DFT results

At the PET-OMat-S (machine-learned potential) level, cesium thallium bismuth bromide (Cs2TlBiBr6) (space group Fm-3m, cubic) (+1.5% biaxial strain in the (001) plane) shows an atomic volume of 45.5 Å³ per atom.
At the DFT-LDA level, Hf2SnSiO8 (space group I-4m2, tetragonal) (+1% biaxial strain in the (001) plane) shows an εzz (z normal to the (001) plane) of -0.631 %.
At the DFT (PBEsol) level, Hf2GeSiO8 (space group Cmmm, orthorhombic) shows a hole effective mass mh* harmonically averaged over directions of 1.669 m₀, a Hill-averaged shear modulus GH of 126.0 GPa, an E_VRH of 322.4 GPa, a ν (Hill average) of 0.279 and a polycrystalline longitudinal sound velocity of 7.298 km s⁻¹.
According to DFT (r2SCAN), iridium nickel silicide (IrNi3Si4) (space group Pmc21, orthorhombic) has a density of electronic states g(E) within roughly 0.4 eV on either side of the Fermi level of 0.270 states/eV per atom.
According to HSE06@PBE, tantalum niobium oxide (TaNbO5) (space group Pmc21, orthorhombic) (+2.4% biaxial strain in the (010) plane) has a computed band gap of 4.51 eV.
At the DFT (r2SCAN) level, Na3As-type trisodium antimonide (at 8 GPa) shows a dilatation ΔV/V of -20.61 %.
According to DFT (PBEsol), wurtzite lithium fluoride has a density ρ of 2.158 g/cc, a mean nearest-neighbour distance of 1.864 Å, a lattice parameter a of 3.095 Å, a lattice constant c of 4.810 Å and an avg. NN distance at the F site (4 neighbors) of 1.867 Å. As measured, LiF (phase not stated) has a density of 2.64 g/cm³ (single crystal, 4 K).
At the DFT-LDA level, potassium tantalum niobium oxide (K2TaNbO6) (space group Fm-3m, cubic) (at 5 GPa) shows an atomic volume of 12.1 Å³ per atom.